Calculated properties

r2SCAN+rVV10 gives a freestanding (001)-oriented ZrO2 thin film 8 cation layers thick, cut from the ferroelectric orthorhombic Pca2_1 phase (P along [001], double-sided H2O adsorption (2 per face) with 1 H⁺ removed at P+ and re-adsorbed at P−, all per 27 Å² cell) (remark: not checked against measurements) a d_avg(OH–cation) for 2-fold coordination at the negative polar surface of 2.20 Å, a ⟨q_Bader⟩ for OH coordinated by 2 cations on the negative polar face of -0.69 e, an average bond length of H2O coordinated to 1 cation on the negatively polarized surface of 2.28 Å and an average net Bader charge of 1-fold cation-coordinated H2O at the negative polar surface of -0.02 e.
r2SCAN+rVV10 gives a free-standing (010) film of 6 cation layers cut from non-polar orthorhombic (Pbcn) Hf0.5Zr0.5O2 (indexed on a 4.9 × 5.7 × 5.2 Å cell, Hf and Zr in alternate planes, with 1 H2O taken up on each face per 26 Å² cell) (remark: not checked against measurements; it may have no barrier to the lower form; sensitive to the arrangement of H; only metastable) a mean bond length of OH with 2 nearest-neighbour cations at the face of higher vacuum energy of 2.16 Å and an average Bader charge q(OH) at sites with 2 nearest-neighbour cations on the face of higher vacuum level of -0.70 e.